First-principles data

Task: estimate the r2SCAN result for WNiPt (Ama2).
Answer: cell volume per atom 13.7 Å^3/atom

Task: estimate the r²SCAN+rVV10 result for Al3Li3SbAsTe2Br2 (Pmm2).
Answer: heat of formation -0.97 eV per atom

Task: estimate the r2SCAN result for Nb3AgSe6 (Cmc2_1).
Answer: heat of formation -0.89 eV per atom

Q: What does r2SCAN give for Hf6LaCa2N9 (P-31m)?
A: The cell volume per atom is 12.8 Å^3/atom.